We ran r2SCAN meta-GGA on a defect pair of a substitutional titanium impurity at the zirconium site and a substitutional germanium impurity at the zirconium site in monoclinic zirconium oxide (space group P21/c) (charge -2) and found that its Zr Bader charge (one atom, 3.1 Å from the defect center) is 2.64 e, its O Bader charge (one atom, 3.2 Å from the defect center) is -1.32 e, its O Bader charge (one atom, 3.6 Å from the defect center) is -1.32 e, its O Bader charge (one atom, 3.7 Å from the defect center) is -1.34 e, its O Bader charge (one atom, 3.9 Å from the defect center) is -1.34 e and its O Bader charge (one atom, 4.0 Å from the defect center) is -1.31 e.